DFT results

Sc2AuGa3 (#156), (11-20) surface, 10.8 Å thick film / r2SCAN+SOC (remark: doubtful: it includes the strain energy of another functional's geometry) / specific surface energy 1.5 J/m²
Ga3Al3PAs5 (#6), neutral vacancy on the aluminum sublattice (V_{Al}) (site 1 of 3), 24-atom supercell, referenced to the pure elements / DFT-PBEsol (remark: doubtful) / ΔE_f 3.5 eV
Mg2Zn3Al2 (C2/m) / OFR2 / calculated VBM–CBM gap 0.0 eV
CaGe2P2 (#166), neutral interstitial germanium (Ge_{i}), periodic cell with 35 atoms / DFT (LDA) / near-Fermi-level density of states (DOS, window half-width ≈ 0.4 eV) 0.204 states/eV per atom
CoMg3In (#123) / RPA@r2SCAN (remark: doubtful: the cell and its end members may not have kept one structure) / energy relative to the composition-weighted average of CoIn4 and CoMg4 in their Pm-3m forms -53.94 meV/atom
TaW3S2Se6 (#187), arsenic-for-selenium substitution (As_{Se}) (site 1 of 3), site fraction 1/18 / rVV10 / near-Fermi-level density of states (DOS, window half-width ≈ 0.4 eV) 0.215 states/eV per atom
VCr2AlB4 (Pmmm), neutral Al vacancy, 32-atom cell, from the pure elements / DFT (r2SCAN) / ΔE_f 3.4 eV
Ag3BiS2Se2 (P1) / DFT (r2SCAN) / near-Fermi-level density of states (DOS, window half-width ≈ 0.4 eV) 0.539 states/eV per atom